First-principles data

Compound & Symmetry & Method & Stiffness matrix element C13 [GPa] & Stiffness matrix element C33 [GPa] & Stiffness matrix element C44 [GPa] & Hill-averaged Poisson ratio \\
\hline
ordered AlTe$_{0.5}$Se$_{0.5}$ & R3m & rev-vdW-DF2 & 11.20 & 35.52 & 8.81 & 0.254 \\
aluminum monophosphide & P$\bar{6}$m2 & rev-vdW-DF2 & 27.20 & 21.75 & 10.19 & 0.429 \\